Simulation summary

We ran B3LYP on Ag2MoO4 (silver orthomolybdate) in Fd-3m (remark: the highest polar mode's) and found that its Γ-point TO mode frequency is 778 cm-1.
We ran DFT (PBEsol) on pyrochlore LHO (remark: the highest polar mode's) and found that its Γ-point TO mode frequency is 491 cm-1.